DFT results

When the etch step (*O)3SiBr + H2O(g) → (*O)3Si(OH) + HBr(g) (H2O replacing Br) on α-cristobalite SiO₂(101) slab terminated by 4.9 single Si–OH groups per nm² of surface (computational cell spanning 1.63 nm² in the surface plane) is calculated with HSE06-D3(BJ)//r²SCAN+rVV10 with a CCSD(T) cluster correction (remark: not checked against measurements), the adsorption energy before reaction (negative if bound) is -0.60 eV, the reaction energy (from the separated reactants to the separated products) is -0.23 eV, the reaction energy (from the separated reactants to the adsorbed products, before desorption) is -0.55 eV and the desorption energy of the gaseous product is 0.32 eV.

When the etch step (*Si)2(*SiH)Si(NH2) + HF(g) → (*Si)2(*SiH)SiF + NH3(g) (HF replacing NH2) on (2×1)-reconstructed Si(100) surface with one NH₂/H pair on every dimer and all NH₂ on the same side of the row (computational cell spanning 1.18 nm² in the surface plane) is calculated with rev-vdW-DF2//r²SCAN+rVV10 (remark: not checked against measurements), the adsorption energy before reaction (negative if bound) is -0.77 eV, the reaction energy (from the separated reactants to the separated products) is -0.79 eV, the reaction energy (from the separated reactants to the adsorbed products, before desorption) is -1.12 eV and the desorption energy of the gaseous product is 0.33 eV.